{"formula": "LiVSe2", "sg": "R3m", "xc": "r2SCAN+rVV10", "mean electron effective mass [m_e]": 1.05}
{"formula": "rhombohedral lithium hafnium chloride", "sg": "R-3", "case": "freestanding sheet, 1L", "xc": "r2SCAN+D3(BJ)", "cleavage energy [J/m2]": 0.19}
{"formula": "B3 beryllium selenide", "case": "Ru substituting for Be (Ru_{Be}), substituted fraction x = 1/27", "xc": "r2SCAN", "net spin moment of the cell [μB]": 2, "largest spin moment on one atom [μB]": 1.323}
{"formula": "rhombohedral Ti₃Nb₂Al₂C₃ (titanium niobium aluminum carbide)", "sg": "R-3m", "case": "neutral Al vacancy (V_{Al}), pure-element reservoirs, 40-atom supercell", "xc": "r2SCAN", "formation energy [eV]": 3.35}